DFT results

Within hybrid DFT (HSE06), WAs2 in C2/m (+1% biaxial strain in the (001) plane) is found to have a N(E) within ~0.2 eV of E$_{F}$ of 0.242 states/eV per atom, a strain energy E$_{s}$ of 3.380 meV/atom and a mean in-plane stress σ$_{∥}$ (positive = tensile) of 3.135 GPa.

IrCu4Al3 in P3m1 was studied in DFT (PBEsol), where its N(E) within ~0.2 eV of E$_{F}$ equals 0.355 states/eV per atom, its Voigt–Reuss–Hill shear modulus equals 51.81 GPa, its Hill Young's modulus E$_{H}$ equals 139.1 GPa, its elastic constant C$_{11}$ equals 226.0 GPa, its elastic constant C$_{12}$ equals 111.1 GPa and its elastic constant C$_{13}$ equals 99.32 GPa.

Ti$_{2}$CuAl$_{3}$ in No. 166 (biaxial ε$_{∥}$ = +2.25%, (11-20) plane) was studied in PBEsol+SOC, where its N(E) within ~0.2 eV of E$_{F}$ equals 0.956 states/eV per atom, its maximum site-projected spin moment equals 0.229 μB and its largest absolute orbital contribution to an atom's magnetic moment equals 0.003 μB.

Within DFT (PBEsol), Y2Ag2Te in P-6m2 is found to have a N(E) within ~0.2 eV of E$_{F}$ of 0.976 states/eV per atom, a Voigt–Reuss–Hill shear modulus of 11.80 GPa, a Hill Young's modulus E$_{H}$ of 33.50 GPa, an elastic constant C$_{11}$ of 95.06 GPa, an elastic constant C$_{12}$ of 74.25 GPa and an elastic constant C$_{13}$ of 55.50 GPa.

TaTiMoS6 in P3m1 was studied in DFT (PBEsol), where its N(E) within ~0.2 eV of E$_{F}$ equals 0.426 states/eV per atom.

Within DFT (PBEsol), Co$_{7}$Cu in No. 225 is found to have a N(E) within ~0.2 eV of E$_{F}$ of 1.149 states/eV per atom, a spin polarisation near the Fermi level of -72.37 % and a maximum site-projected spin moment of 1.646 μB.

Within HISS, VAu in P4/nmm (on the lattice of TiAu) is found to have a N(E) within ~0.2 eV of E$_{F}$ of 0.388 states/eV per atom, a spin polarisation near the Fermi level of -4.02 % and a maximum site-projected spin moment of 2.546 μB.

Within HSE12s+SOC, MoAlSi in Fdd2 (on the lattice of TaAlSi) is found to have a N(E) within ~0.2 eV of E$_{F}$ of 0.504 states/eV per atom.

Zr2CoGe in P21/m was studied in hybrid DFT (HSE06), where its N(E) within ~0.2 eV of E$_{F}$ equals 0.748 states/eV per atom.

CaYPd$_{4}$In$_{2}$ in No. 187 was studied in DFT-LDA, where its N(E) within ~0.2 eV of E$_{F}$ equals 0.523 states/eV per atom.

Within rVV10, Zr$_{2}$WSi$_{6}$ in No. 21 (in the unit cell of Ta$_{2}$WSi$_{6}$) is found to have a N(E) within ~0.2 eV of E$_{F}$ of 0.225 states/eV per atom.

Within DFT-LDA, tetragonal SrRuO$_{3}$ in No. 140 (biaxial ε$_{∥}$ = +1%, (110) plane) is found to have a N(E) within ~0.2 eV of E$_{F}$ of 0.680 states/eV per atom, a spin polarisation near the Fermi level of -9.95 % and a maximum site-projected spin moment of 0.939 μB. As measured, unstrained SrRuO3 (perovskite, Pnma) has an ordered moment of 1.4 μB (for Ru, neutron diffraction).

Mg$_{2}$Cu$_{3}$Zn$_{3}$ in No. 38 was studied in DFT (PBEsol), where its N(E) within ~0.2 eV of E$_{F}$ equals 0.219 states/eV per atom.

Within LAK, V$_{3}$Re in No. 225 is found to have a N(E) within ~0.2 eV of E$_{F}$ of 1.046 states/eV per atom and an average Fermi velocity of 4.223 10⁵ m/s.

Within optB86b-vdW+U, GdSnN in No. 129 (pressure: 2 GPa) is found to have a N(E) within ~0.2 eV of E$_{F}$ of 0.503 states/eV per atom, a spin polarisation near the Fermi level of 7.24 % and a maximum site-projected spin moment of 6.826 μB.

SrCaPtCu in No. 216 (in the unit cell of SrCaPtAu) was studied in SG4, where its N(E) within ~0.2 eV of E$_{F}$ equals 0.530 states/eV per atom and its average Fermi velocity equals 5.923 10⁵ m/s.